First-principles data

Compound	Symmetry	System	Functional	Result	measured
Cu1 Lu1 O2	R-3m	-	Boltzmann equation in the hybrid HSE06	off-diagonal fraction κOD/κL at 300 K from phonon Boltzmann transport at the HSE06 level 0.38 %; lattice thermal conductivity anisotropy κ_max/κ_min at 300 K (HSE06) 1.48; smallest principal value of the lattice thermal conductivity tensor at 300 K (HSE06) 22.4 W/m-K; mean phonon Γ/ω (HSE06, 300 K) 1.3 %; orientationally averaged κph at T = 300 K from the BTE with HSE06 force constants 26.00 W/m-K	-
ScSe (scandium monoselenide)	P63/mmc	(10-12) slab	DFT (r2SCAN)	WF 2.93 eV	-
YB6 (yttrium hexaboride)	Pm-3m	-	DFT (r2SCAN)	mass density 3.73 g/cm³; signed distance to the hull of all other phases (positive above) 15 meV per atom; total DOS at the Fermi energy 0.11 per eV per atom	density = 3.72 g/cm³ (cubic, theoretical density)
Sc3 Si1 Te2	C2/m	-	r2SCAN+rVV10	G-modulus 46 GPa; Young modulus 114 GPa	-
RbTbSe2	R-3m	-	DFT (r2SCAN)	E_f -2.04 eV per atom	-
Cu1 Sn6 Y2	Cmmm	(111) slab	DFT (r2SCAN)	surface energy per unit area 0.83 J/m²	-
PtBe2	Fddd	-	the Boltzmann equation for a metal (on r2SCAN's electron-phonon coupling, with PBEsol's spin-orbit correction)	electron MFP at 300 K (r²SCAN, incl. SOC correction if any) 15.8 nm; ρph(300 K) 19.64 uOhm cm; line resistivity at 8 nm linewidth and 300 K (square cross-section, r2SCAN with any spin-orbit coupling correction) 39.3 uOhm cm; Drude relaxation time at 300 K (r2SCAN, with any spin-orbit correction) 21.9 fs; ratio of worst-direction to best-direction resistivity in r2SCAN, after any SOC correction 1.62; r2SCAN electron-phonon resistivity at 300 K in the lowest-resistivity direction, including any SOC correction 17.02 uOhm cm	-
KNd3Te4	P63/mmc	-	Meep, on r2SCAN+rVV10	wire-grid extinction ratio (ER) at λ = 193 nm 22.6 dB; wire-grid polarizer transmittance at 193 nm 28 %	-